Calculated properties

compound & space group & functional & result \\
\hline
CePd2Sn3 & Pbcm & r2SCAN & number of electrons in occupied 5s states per Sn atom 1.4; centre of gravity of the occupied Sn 5s states with respect to the Fermi energy -7.44 eV; number of electrons in occupied 5p states per Sn atom 2.6; centre of gravity of the occupied Sn 5p states with respect to the Fermi energy -2.96 eV \\
CTiV & Pnma & r2SCAN & number of electrons in occupied 3d states per Ti atom 2.8; centre of gravity of the occupied Ti 3d states with respect to the Fermi energy -1.99 eV; number of electrons in occupied 3d states per V atom 3.8; centre of gravity of the occupied V 3d states with respect to the Fermi energy -2.02 eV; number of electrons in occupied 2p states per C atom 3.3; centre of gravity of the occupied C 2p states with respect to the Fermi energy -3.89 eV \\
Au$_{2}$Cu$_{3}$Ni$_{2}$ & C2/m & r2SCAN & number of electrons in occupied 3d states per Ni atom 8.9; centre of gravity of the occupied Ni 3d states with respect to the Fermi energy -1.49 eV; number of electrons in occupied 3d states per Cu atom 9.8; centre of gravity of the occupied Cu 3d states with respect to the Fermi energy -2.67 eV; number of electrons in occupied 5d states per Au atom 9.7; centre of gravity of the occupied Au 5d states with respect to the Fermi energy -5.12 eV \\
Al$_{3}$Rh$_{2}$Sr & Cmcm & r2SCAN & number of electrons in occupied 4d states per Rh atom 8.6; centre of gravity of the occupied Rh 4d states with respect to the Fermi energy -2.77 eV; number of electrons in occupied 3p states per Al atom 2.2; centre of gravity of the occupied Al 3p states with respect to the Fermi energy -3.00 eV \\
Se$_{3}$Tl$_{3}$U & P2$_{1}$/m & r2SCAN+rVV10 & number of electrons in occupied 4p states per Se atom 4.4; centre of gravity of the occupied Se 4p states with respect to the Fermi energy -3.44 eV \\
CeRu2Ge2 & I4/mmm & r2SCAN & number of electrons in occupied 4s states per Ge atom 1.3; centre of gravity of the occupied Ge 4s states with respect to the Fermi energy -9.22 eV; number of electrons in occupied 4p states per Ge atom 2.7; centre of gravity of the occupied Ge 4p states with respect to the Fermi energy -3.38 eV \\
La$_{7}$P$_{12}$Rh$_{17}$ & C2/m & r2SCAN & number of electrons in occupied 3p states per P atom 3.5; centre of gravity of the occupied P 3p states with respect to the Fermi energy -4.61 eV \\
Ga$_{2}$Hf$_{2}$Rh & P4/mbm & r2SCAN & number of electrons in occupied 5d states per Hf atom 3.0; centre of gravity of the occupied Hf 5d states with respect to the Fermi energy -2.31 eV; number of electrons in occupied 4d states per Rh atom 8.2; centre of gravity of the occupied Rh 4d states with respect to the Fermi energy -2.56 eV; number of electrons in occupied 4s states per Ga atom 1.0; centre of gravity of the occupied Ga 4s states with respect to the Fermi energy -7.22 eV \\
Au$_{11}$LaPt & C2/m & r2SCAN & number of electrons in occupied 5d states per La atom 1.9; centre of gravity of the occupied La 5d states with respect to the Fermi energy -3.69 eV; number of electrons in occupied 4f states per La atom 0.2; centre of gravity of the occupied La 4f states with respect to the Fermi energy -2.63 eV; number of electrons in occupied 5d states per Pt atom 9.2; centre of gravity of the occupied Pt 5d states with respect to the Fermi energy -2.95 eV \\
SrCaPt2Ga2 & P-3m1 & r2SCAN & number of electrons in occupied 5d states per Pt atom 9.2; centre of gravity of the occupied Pt 5d states with respect to the Fermi energy -3.27 eV; number of electrons in occupied 4s states per Ga atom 1.5; centre of gravity of the occupied Ga 4s states with respect to the Fermi energy -6.51 eV; number of electrons in occupied 4p states per Ga atom 2.4; centre of gravity of the occupied Ga 4p states with respect to the Fermi energy -2.75 eV \\
GaSe$_{3}$Si & C2/m & r2SCAN+rVV10 & number of electrons in occupied 4s states per Ga atom 1.1; occupied Ga 4s band center relative to the valence band maximum -6.04 eV; number of electrons in occupied 4p states per Ga atom 1.8; number of electrons in occupied 3p states per Si atom 2.3; number of electrons in occupied 4p states per Se atom 4.4; occupied Se 4p band center relative to the valence band maximum -2.72 eV \\
Mo$_{4}$Si$_{3}$W & I4/mcm & r2SCAN & number of electrons in occupied 5d states per W atom 5.1; centre of gravity of the occupied W 5d states with respect to the Fermi energy -3.51 eV; number of electrons in occupied 4d states per Mo atom 5.4; centre of gravity of the occupied Mo 4d states with respect to the Fermi energy -3.07 eV; number of electrons in occupied 3p states per Si atom 2.7; centre of gravity of the occupied Si 3p states with respect to the Fermi energy -4.59 eV \\
LaRu$_{2}$Si$_{2}$Sr & P4mm & r2SCAN & number of electrons in occupied 3p states per Si atom 2.9; centre of gravity of the occupied Si 3p states with respect to the Fermi energy -3.17 eV \\
CoGe$_{4}$Ir & P4/mmm & r2SCAN & number of electrons in occupied 3d states per Co atom 8.0; centre of gravity of the occupied Co 3d states with respect to the Fermi energy -1.67 eV; number of electrons in occupied 5d states per Ir atom 8.1; centre of gravity of the occupied Ir 5d states with respect to the Fermi energy -3.16 eV; number of electrons in occupied 4s states per Ge atom 1.4; centre of gravity of the occupied Ge 4s states with respect to the Fermi energy -8.98 eV \\
CaEu$_{3}$O$_{12}$V$_{4}$ & Pm & r2SCAN+U & number of electrons in occupied 2p states per O atom 4.9; centre of gravity of the occupied O 2p states with respect to the Fermi energy -4.53 eV \\
C$_{15}$H$_{9}$NO$_{3}$ & P2$_{1}$ & r2SCAN+rVV10 & number of electrons in occupied 2p states per C atom 2.8; occupied C 2p band center relative to the valence band maximum -4.33 eV; number of electrons in occupied 1s states per H atom 0.7; occupied H 1s band center relative to the valence band maximum -5.38 eV; number of electrons in occupied 2p states per O atom 4.4; occupied O 2p band center relative to the valence band maximum -3.32 eV \\
InPd$_{4}$Sc$_{3}$ & R-3m & r2SCAN & number of electrons in occupied 5p states per In atom 2.5; centre of gravity of the occupied In 5p states with respect to the Fermi energy -2.81 eV \\
MoNa$_{2}$O$_{6}$Pa & C2/m & r2SCAN & number of electrons in occupied 6d states per Pa atom 1.7; occupied Pa 6d band center relative to the valence band maximum -5.04 eV; number of electrons in occupied 5f states per Pa atom 1.5; occupied Pa 5f band center relative to the valence band maximum -3.74 eV; number of electrons in occupied 4d states per Mo atom 3.5; occupied Mo 4d band center relative to the valence band maximum -5.11 eV \\
Cd3AsIBr2 & Pm & r2SCAN+rVV10 & number of electrons in occupied 4d states per Cd atom 10; occupied Cd 4d band center relative to the valence band maximum -8.22 eV; number of electrons in occupied 4s states per As atom 1.8; occupied As 4s band center relative to the valence band maximum -10.04 eV; number of electrons in occupied 4p states per As atom 4.5; occupied As 4p band center relative to the valence band maximum -1.49 eV \\
C$_{4}$H$_{3}$CuI$_{2}$N$_{2}$ & P2$_{1}$2$_{1}$2$_{1}$ & r2SCAN+rVV10 & number of electrons in occupied 1s states per H atom 0.6; occupied H 1s band center relative to the valence band maximum -7.47 eV; number of electrons in occupied 5p states per I atom 5.2; occupied I 5p band center relative to the valence band maximum -3.07 eV \\
CsO$_{2}$PS & P-1 & r2SCAN+rVV10 & number of electrons in occupied 5p states per Cs atom 6.0; occupied Cs 5p band center relative to the valence band maximum -6.69 eV; number of electrons in occupied 3p states per P atom 1.3; occupied P 3p band center relative to the valence band maximum -5.95 eV; number of electrons in occupied 2p states per O atom 4.9; occupied O 2p band center relative to the valence band maximum -3.89 eV \\
CrCu$_{6}$O$_{8}$ & Fm-3m & r2SCAN+U & number of electrons in occupied 3d states per Cu atom 9.2; occupied Cu 3d band center relative to the valence band maximum -4.42 eV; number of electrons in occupied 3d states per Cr atom 3.9; occupied Cr 3d band center relative to the valence band maximum -3.63 eV; number of electrons in occupied 2p states per O atom 5.1; occupied O 2p band center relative to the valence band maximum -4.32 eV \\
Ag$_{3}$F$_{6}$Na$_{3}$O$_{6}$W$_{2}$ & R-3 & r2SCAN & number of electrons in occupied 4d states per Ag atom 9.9; occupied Ag 4d band center relative to the valence band maximum -1.54 eV; number of electrons in occupied 5d states per W atom 3.1; occupied W 5d band center relative to the valence band maximum -5.31 eV; number of electrons in occupied 2p states per O atom 4.8; occupied O 2p band center relative to the valence band maximum -3.52 eV \\
Mn2Pd2Au3 & C2/m & r2SCAN & number of electrons in occupied 3d states per Mn atom 5.4; centre of gravity of the occupied Mn 3d states with respect to the Fermi energy -3.46 eV; number of electrons in occupied 4d states per Pd atom 9.5; centre of gravity of the occupied Pd 4d states with respect to the Fermi energy -2.74 eV; number of electrons in occupied 5d states per Au atom 9.7; centre of gravity of the occupied Au 5d states with respect to the Fermi energy -4.79 eV \\